At the r2SCAN ΔSCF level, an In atom (neighbours O at 2.11, 2.15, 2.17, 2.22, 2.27 and 2.29 Å; nearest metal In at 3.06 Å) in InGaZnO$_4$ in the amorphous phase (defect-free, quenched sample 8) (remark: not checked against measurements; a learned potential made the glass) shows a ΔE$_B$(In 3d) with respect to the pristine-film In average of -0.12 eV.